formula  case  theory  remark  result
thermal ALD process for TiSi2 with a TiBr4 dose, then a SiH2I2 dose, on Si/Ti-terminated C54-TiSi2(131) (cell axes a < b < c)  doses: 10 Pa for 2 s then 100 Pa for 10 s, with 5 s purges  a mean-field microkinetic model on optB88-vdW//rev-vdW-DF2 (worse than guessing on published processes)  this model missed its lab check; some by-products' volatility is assumed; no growth of TiSi2; that may be false, as this functional puts deposition too far uphill  net Si deposition per ALD cycle at 100 °C 0.00 atoms/nm²; net Ti deposition per ALD cycle at 100 °C 0.00 atoms/nm²; net Si deposition per ALD cycle at 200 °C 0.00 atoms/nm²; net Ti deposition per ALD cycle at 200 °C 0.00 atoms/nm²; net Si deposition per ALD cycle at 300 °C 0.00 atoms/nm²; net Ti deposition per ALD cycle at 300 °C 0.00 atoms/nm²
thermal ALD of ZrSi2 on Si-terminated ZrSi2(021) (axes c < a < b) from Zr(CH3O)(MeCp)2(CH3), then SiH4, then H2  doses: 10 Pa for 2 s then 100 Pa for 10 s then 100 Pa for 10 s, with 5 s purges  a mean-field microkinetic model on r2SCAN+rVV10//rev-vdW-DF2 (worse than guessing on published processes)  this model missed its lab check; the model has no sink for the precursor's carbon, so any that stays limits growth; saturation is unsure, as dense layers rebuild the surface; no growth of ZrSi2, with solid SiC favoured; that may be false, as this functional puts deposition too far uphill; not yet steady  net Si deposition per ALD cycle at 100 °C 0.00 atoms/nm²; net Zr deposition per ALD cycle at 100 °C 0.00 atoms/nm²